Computed values

- monoclinic HfO2 [P2_1/c], Sr_Hf-W_Hf, charge -2, spin 1, about C1 symmetry, nucleus: W with 7 O at 1.95 to 2.24 Å, part of the defect and with the most spin: PBEsol on HSE06 geometries integrated spin magnetization in the atom's Voronoi volume 1.333 electrons